DD-PBE0 on HSE06 geometries predicts that interstitial O in bixbyite In2O3 in Ia-3 (charge -1, spin 1/2, about C1 symmetry, nucleus: In with 7 O at 2.14 to 2.38 Å, 2.38 Å from the atom with the most spin) (remark: this charge is never the stable one) has a quadrupole coupling eQVzz/h of ¹¹⁵In of 165 MHz and a net spin on the atom (in its Voronoi cell) of 0.001 electrons.
PBEsol on HSE06 geometries gives a pair made of a Zn antisite on the Ga site and a N atom occupying an O lattice site (Zn_{Ga}–N_{O}) in indium gallium zinc oxide in P2/m (Ga and Zn ordered in rows, charge +3, spin 1/2, on the O site with 1 Ga and 3 In at a mean 2.15 Å, about C1 symmetry, nucleus: In with 6 O at 2.12 to 2.32 Å, 3.07 Å from the atom with the most spin) a quadrupole coupling eQVzz/h of ¹¹⁵In of 180 MHz and a net spin on the atom (in its Voronoi cell) of 0.005 electrons.